Calculated properties

With PET-OMat-S (machine-learned potential), we obtain for Mg at the Mn position (Mg_Mn) in tetragonal MnN (sublattice concentration 1/16) a substitution energy of -1.23 eV.

With DFT-PBEsol, we obtain for Ru substituting for Co in CoSn2 in I4/mcm (1 in 8) a substitution energy of -0.23 eV.

Calculations on Au at the Zn position (Au_Zn) in RbLiZnO2 in #12 (sublattice concentration 1/6) with DFT (r2SCAN) yield a substitution energy of 4.00 eV.

With r2SCAN-L, we obtain for Cd at the Al position (Cd_Al) in AgAuAl2O4 in #187 (sublattice concentration 1/8) (remark: doubtful: it includes the strain energy of another functional's geometry) a substitution energy of 6.91 eV.